Calculated properties

| formula | theory | remark | result |
|---|---|---|---|
| AlN (11-20) with a ZrRh3 (111) overlayer | r²SCAN+rVV10 | this method failed a lab check: work of separation | work of separation 2.72 J m-2 |
| FeSe2 (001) with a NaF (100) overlayer, coincidence cell 3 | r²SCAN+rVV10 | - | work of separation 0.307 J m-2; minimum atom–atom distance between film and substrate 2.04 Å; interface dipole -1.18 eV |
| Fm-3m ZrN(100) on Fm-3m ErAs(100) | r²SCAN+rVV10 | - | work of separation 1.21 J m-2; minimum atom–atom distance between film and substrate 2.77 Å; ΔΦ (ZrN relative to ErAs) -1.94 eV |
| ZnSe (110) with an AlInP2 (100) [zincblende (110)] overlayer | r²SCAN+rVV10 | - | work of separation 1.66 J m-2; minimum atom–atom distance between film and substrate 2.31 Å; interface dipole 0.135 eV |
| I4/mmm In(110) on Fm-3m RbI(100), fit 2 | r²SCAN+rVV10 | this method failed a lab check: work of separation | work of separation 0.308 J m-2 |
| HgF2 (100) with an Au (100) overlayer, coincidence cell 4 | r²SCAN+rVV10 | this method failed a lab check: work of separation | work of separation 1.34 J m-2 |
| P63mc ZnO(10-10) on P42/mnm ZnF2(110) | r²SCAN+rVV10 | - | work of separation 1.15 J m-2; minimum atom–atom distance between film and substrate 1.95 Å; interface dipole -0.931 eV |
| cubic BN (110) with an AlP (110) overlayer | r²SCAN+rVV10 | - | work of separation 0.526 J m-2; minimum atom–atom distance between film and substrate 2.00 Å; interface dipole -0.175 eV |
| Fm-3m CaO(100) on P21/c HfO2(11-1) | r²SCAN+rVV10 | - | work of separation 1.06 J m-2; minimum atom–atom distance between film and substrate 2.09 Å; interface dipole -1.68 eV |
| W2C (111) with a TaC (100) overlayer | r²SCAN+rVV10 | - | work of separation 3.58 J m-2; minimum atom–atom distance between film and substrate 2.02 Å; ΔΦ (TaC relative to W2C) -0.820 eV |
| AlN (10-10) with a NbB (010) overlayer | r²SCAN+rVV10 | this method failed a lab check: work of separation | work of separation 2.85 J m-2 |
| Pd2Si (0001) with a Mg (0001) overlayer, coincidence cell 3 | r²SCAN+rVV10 | - | work of separation 2.66 J m-2; minimum atom–atom distance between film and substrate 2.62 Å; ΔΦ (Mg relative to Pd2Si) -0.655 eV |
| ZrRu (111) with a Rh (111) overlayer | r²SCAN+rVV10 | - | work of separation 4.60 J m-2; minimum atom–atom distance between film and substrate 2.60 Å; ΔΦ (Rh relative to ZrRu) 1.14 eV |
| V2AlC (10-10) with a Ta2C (10-10) overlayer | r²SCAN+rVV10 | - | work of separation 3.66 J m-2; minimum atom–atom distance between film and substrate 1.93 Å; ΔΦ (Ta2C relative to V2AlC) 0.952 eV |
| Fm-3m Ca(100) on Fm-3m Ir(100) | r²SCAN+rVV10 | - | work of separation 3.68 J m-2; minimum atom–atom distance between film and substrate 2.98 Å; ΔΦ (Ca relative to Ir) -2.86 eV |
| Cmcm InI(111) on P63/mmc SrCuAs(10-12) | r²SCAN+rVV10 | - | work of separation 0.920 J m-2; minimum atom–atom distance between film and substrate 2.73 Å; interface dipole 0.717 eV |